Crystal & Symmetry & Functional & Remark & ΔE$_f$ [eV atom⁻¹] \\
\hline
Sr2Rh & Fm-3m & RPA@PBEsol & doubtful: it includes the strain energy of another functional's geometry & -0.06 \\
Ni4SeTe3 & R3m & PET-OMat-S (machine-learned potential) & - & -0.11 \\
Rh$_2$HfSc & #225 & mBEEF & - & -1.04 \\
WHfNa$_2$O$_6$ & #148 & HSE06 & - & -2.56 \\
NbWGe$_2$Si$_2$ & #8 & SevenNet-0 (machine-learned potential) & - & -0.29 \\
Ru$_2$SiP & #123 & PET-MAD-S 1.6 (machine-learned potential) & - & -0.42 \\
KHBrI & Pm & PET-MAD-S 1.6 (machine-learned potential) & - & -1.07 \\
GaNiMn & #194 & PET-OMat-S (machine-learned potential) & - & -0.26 \\
Ni$_2$La$_2$I & #187 & SCAN & - & -0.85 \\
Co$_4$RhNb & #216 & PBEsol & - & -0.16 \\
AuCaBaP & #216 & SCAN & - & -1.01 \\
V$_4$Ta$_2$N$_3$ & #12 & PBEsol & - & -1.06 \\
GaV$_2$C & #166 & OFR2 & doubtful: it includes the strain energy of another functional's geometry & -0.53 \\
OsWV$_4$ & #65 & RPA@r2SCAN & - & -0.27 \\
Zn$_2$TiSi & #123 & r2SCAN+D3(BJ)-ATM & - & -0.35 \\
Rb2NaAsBr2Cl4 & I4/mmm & r²SCAN & - & -1.59 \\